Simulation summary

rev-vdW-DF2 predicts that Ru(CO)4 adsorbed on Ru/Si-terminated CsCl-type RuSi(110) precovered with 3.1 N(CH3)2 per nm² (0.97 nm² surface supercell) (remark: the surface itself rearranges) has a shortest bond from adsorbate Ru to surface Si of 2.50 Å, a shortest bond from adsorbate Ru to surface Ru of 2.89 Å, a shortest bond from adsorbate C to surface Ru of 2.00 Å, a longest Ru-C bond length within the adsorbate of 2.17 Å and a longest C-O bond length within the adsorbate of 1.19 Å. RPBE//rev-vdW-DF2 predicts that the reaction H2* → 2 H* on Al-terminated γ-TiAl(110) precovered with 4.4 N(CH3)2 per nm² (1.37 nm² surface supercell) (remark: not checked against measurements) has a reaction energy (each species adsorbed separately) of -1.32 eV.